Simulation summary

We ran RPBE//r²SCAN+rVV10 on the etch step (*O)3Si(OH) + HF(g) + HF(g) → (*O)3SiF + HF(g) + H2O(g) (HF replacing OH, with a second HF as the proton's relay) on α-cristobalite SiO2(101) with 4.9 Q3 silanols per nm² (in-plane supercell area: 1.63 nm2) (remark: not checked against measurements) and found that its E_ads of both molecules together before reaction (negative if bound) is -0.78 eV.
We ran HSE06-D3(BJ)//r²SCAN+rVV10 with a CCSD(T) cluster correction on the etch step (*Ge)2(*GeH)Ge(OH) + HF(g) + HF(g) → (*Ge)2(*GeH)GeF + HF(g) + H2O(g) (HF replacing OH, with a second HF as the proton's relay) on (OH + H)/Ge(100)-(2×1) (one pair on each dimer, every OH on the same side of the row) (reacting Ge with initial Ge–O 1.80 Å and Ge–Ge 2.44, 2.45, 2.52 Å, 1.80 Å bond cleaved, 1.28 nm² supercell) (remark: not checked against measurements) and found that its energy of co-adsorption of both molecules prior to reaction (exothermic negative) is -1.45 eV, its relative energy of the separated products (separated reactants = 0) is -0.20 eV, its ΔE_rxn from isolated reactants to adsorbed products (before desorption) is -1.07 eV and its desorption energy E_des of both gas-phase products is 0.87 eV.